DFT results

Q: What does DFT-r2SCAN give for lithium bismuthate (space group No. 52)?
A: The ΔH$_f$ is -1.3 eV/atom.

Q: What does DFT-r2SCAN give for LaFe$_4$Co$_5$Si$_4$ (space group No. 140)?
A: The ΔH$_f$ is -0.3 eV/atom.

Task: estimate the DFT-r2SCAN result for a (0001)-oriented Pt$_7$Ag$_8$Sn surface (space group No. 166) (slab: large).
Answer: H$_2$O adsorption energy (r2SCAN) -0.43 eV, NH$_3$ adsorption energy (r2SCAN) -0.73 eV and r2SCAN adsorption energy difference (H$_2$O minus NH$_3$) 0.31 eV

Q: What does DFT-r2SCAN give for a (211)-oriented L12 ErPt$_3$ surface?
A: The surface energy γ is 2.0 J/m2.

Task: estimate the r2SCAN+rVV10 result for MgSe (space group P63/mmc).
Answer: volume per atom 20 Å³ per atom

Q: What does DFT-r2SCAN give for Sc$_2$HfO$_5$ (space group No. 2) (remark: without LO-TO splitting)?
A: The top zone-centre optical mode is 715 cm-1.

Q: What does DFT-r2SCAN give for NaSc6SiBr12 (space group R-3)?
A: The ΔH$_f$ is -1.8 eV/atom.

Task: estimate the DFT-HSE06 result for Ag24(AsO4)7(PO4) (space group R3).
Answer: calculated bandgap 1.5 eV

Q: What does DFT-r2SCAN give for a neutral O vacancy in NdPa2O6 (space group P-3m1) (O-rich)?
A: The defect formation enthalpy ΔH$_f$ is 6.1 eV.

Task: estimate the DFT-r2SCAN result for CaIrO3 (space group C2/m).
Answer: D$_{calc}$ 7.72 g cm⁻³, energy above the lowest-energy combination of other phases 87 meV per atom, atomization energy per atom 5.36 eV/atom and total DOS at the Fermi energy 0.24 per eV per atom

Q: What does DFT-r2SCAN give for copper tungsten sulfide (space group No. 111)?
A: The B$_0$ is 22 GPa.

Task: estimate the DFT-r2SCAN result for Co$_3$BeAl$_2$ (space group No. 123).
Answer: B$_0$ 204 GPa